DFT results

At the DFT (PBE) level, Cu-on-Cu(100) growth (strain +2%, substrate temperature 355 K, deposition rate 0.1 ML/s) shows a step-descent barrier of 0.601 eV. According to r2SCAN+rVV10, the (001) surface of Sr3Ga2O5I2 (I4/mmm) has an ionisation potential from a semi-local functional of 6.58 eV and an EA (semi-local DFT) of 4.87 eV. At the DFT (PBE) level, Ba3Ir2Mo4P6 (001) (I4/mmm) (different surface termination) shows a surface energy of 0.7 J m⁻². Experimentally, Cs2F6Ge (Fm-3m) has a density of 4.1 g/cm³ (I1_1). At the r2SCAN meta-GGA level, Cs2F6Ge (Fm-3m) shows a mass per unit volume of 4.14 g cm⁻³, an energy above the lowest-energy combination of other phases of -65 meV per atom and a cohesive energy (E_coh) of 4.19 eV atom⁻¹. At the B3LYP-D3(BJ) level, HF with added CF₃CO₂H (5000 Pa, 240 °C) (remark: the pressure is the additive's, beside 1,000 Pa of HF) shows a helper-assisted transition-state energy on nitride of -0.45 eV and an E(TS) on oxide with the co-reactant of 0.26 eV. At the r2SCAN meta-GGA level, Pd2TiAl (P63/mmc) (no spin) shows a formation energy of -0.7 eV atom⁻¹. According to r2SCAN meta-GGA, AuGaPt2 (103) (P4/nmm) has an electron work function of 5.1 eV. According to HSE06 hybrid DFT, Ca2H6Os (Fm-3m) has a calculated E_g^dir of 4.00 eV. According to r2SCAN meta-GGA, Cl|Si3|CN at −2% strain with 6×10¹² electrons per cm² has a Stark shift ΔE_g of 0 meV. According to r2SCAN meta-GGA, BaH3Na (Pnma) has a magnetization M of 0.0 μ_B/atom. According to r2SCAN meta-GGA, ThCo2GaGe (I4mm) has a formation energy of -0.5 eV atom⁻¹. At the HSE (33% exact exchange) defect energies in mass action level, Na-doped SnS (10^20.35 cm⁻³) grown at 700 °C with an anion share of 1 shows a log10 of the hole concentration in cm⁻³ of 20.35, a log10 of the compensating charge density in e/cm³ of 17.93 and a chemical-potential supersaturation of 0.0620 eV. At the HSE06 hybrid DFT level, F2LaOTl (P4/nmm) shows a calculated band gap of 3.5 eV. At the r2SCAN+rVV10 level, the (201) surface of Li3B8N9 (Cm) shows a surface energy of 0.6 J m⁻². According to r2SCAN meta-GGA, LaCu4Al8 (I4/mmm) has a mean atomic volume of 15 A^3/atom. According to r2SCAN meta-GGA, Ca5Pt2 (C2/c) has a mean atomic volume of 29 A^3/atom. At the r2SCAN ΔSCF with a full core hole level, the +0.5%-strained surface with HO–Si(O)(O)–Si–SH dimers shows an O 1s CLS of 0.43 eV, a Si 2p core-level shift of the left atom of 2.50 eV and a Si 2p binding energy shift of the right atom of 0.75 eV. According to r2SCAN meta-GGA, a neutral vacant Se site in AgNbSe3 (Cmcm) has a change in net spin moment caused by a single vacancy of 1.22 μB. According to r2SCAN meta-GGA, Nb10Ni2OSn6 (P-62m) (non-spin-polarized) has a mean atomic volume of 18 A^3/atom. In the lab, IRb (Fm-3m) shows a band gap of 6.3 eV (NaCl structure). At the HSE06 hybrid DFT level, rock-salt IRb shows a calculated band gap of 4.9 eV. According to r2SCAN meta-GGA, Al6Cu4ScSi2 (Immm) has a mass per unit volume of 4.58 g cm⁻³, a cohesive energy (E_coh) of 4.04 eV atom⁻¹ and a DOS(E_F) of 0.359 per eV per atom. According to HSE06+D3, FNZr (P21/c) has a mean atomic volume of 12 A^3/atom. At the r2SCAN+rVV10 level, CsBePSe4 (I-4) shows a formation energy of -0.7 eV atom⁻¹. According to r2SCAN meta-GGA, spinel Co2MgO4 has a formation energy of -1.8 eV atom⁻¹. At the DD-r2SCANH with spin-orbit coupling level, TlCaCl3 (Cmcm) shows a bandgap difference (lowest direct − fundamental, DD-r2SCANH) of 0.30 eV. At the HSE06 hybrid DFT level, wolframite-type InO4V shows a calculated band gap of 3.0 eV. At the DFT (PBE) level, CsSrTe4Y2 (0001) (R-3m) shows an electron work function of 1.6 eV. According to r2SCAN meta-GGA, H|Si2Ge1|H at +2% strain with 12×10¹² electrons per cm² has a Stark shift ΔE_g of -95 meV and a capacitance equivalent thickness of 1.71 nm. According to r2SCAN, Sn-doped AlSb (10^18.7 cm⁻³) grown at 525 °C with an anion share of 0.4 (remark: in holes, at the solubility limit) has a base-10 logarithm of the doping limit per cm³ of 17.56. According to r2SCAN, Be-doped BAs (10^19.43 cm⁻³) grown at 900 °C with an anion share of 0.25 has a log10 of the hole concentration in cm⁻³ of 19.43, an acceptor level above the valence band maximum of 0.0464 eV and a chemical-potential supersaturation of -0.0452 eV. At the r2SCAN meta-GGA level, RbPbBiF6 (Cmcm) shows a formation energy of -2.7 eV atom⁻¹. At the r2SCAN meta-GGA level, Na3O4V (Pmn21) shows a mean atomic volume of 15 A^3/atom.